Simulation summary

Compound  Symmetry  Method  Result
monoclinic CdO3S  P21/c, monoclinic  r2SCAN  effective hole mass 27° away from the [101] direction 1.1 m₀; hole effective mass along [10−1] 2.0 m₀; hole eff. mass (b direction) 2.2 m₀
PbZrO3  R-3c  r2SCAN  mh (∥ ab) 0.85 m₀; hole mass parallel to the c-axis 0.81 m₀
orthorhombic Ca3S2Te  Immm, orthorhombic  r2SCAN+rVV10  mh* (∥ a) 0.22 m₀; hole mass parallel to the c-axis 1.1 m₀; hole eff. mass (b direction) 1.3 m₀
monoclinic AlBr3  P21/c, monoclinic  r2SCAN+rVV10  valence-band hole effective mass at an angle of 14° to a 2.4 m₀; hole eff. mass (b direction) 5.4 m₀; mh at 14° to the (001) plane normal 6.2 m₀
C5H10Cl3MoO2  P-1  r2SCAN+rVV10  hole eff. mass (b direction) 5.3 m₀
orthorhombic LiN4NbSc2  Fmm2, orthorhombic  r2SCAN  mh* (∥ a) 0.64 m₀; hole mass parallel to the c-axis 0.67 m₀; hole eff. mass (b direction) 22 m₀
Na3Cr3SiSe8  R-3m  r2SCAN  mh (∥ ab) 0.58 m₀; hole mass parallel to the c-axis 18 m₀
orthorhombic Ba3BiN2  Cmcm, orthorhombic  r2SCAN+rVV10  hole mass parallel to the c-axis 0.55 m₀; hole eff. mass (b direction) 9.9 m₀; mh* (∥ a) 15 m₀
TlCu2O4  C2/c  r2SCAN  mh at 20° to the (001) plane normal 2.6 m₀; hole eff. mass (b direction) 3.9 m₀; valence-band hole effective mass at an angle of 20° to a 11 m₀
YMnW2O8  P1  r2SCAN+U  valence-band hole effective mass at an angle of 10° to a 34 m₀
orthorhombic F6HfSr  Cmme, orthorhombic  r2SCAN  mh* (∥ a) 2.4 m₀; hole mass parallel to the c-axis 4.5 m₀; hole eff. mass (b direction) 7.9 m₀
monoclinic Ag3LiMn2O6  C2/m, monoclinic  r2SCAN+U  hole eff. mass (b direction) 1.0 m₀; valence-band hole effective mass at an angle of 3° to the reciprocal axis a* 1.2 m₀; mh at 3° to [001] 1.6 m₀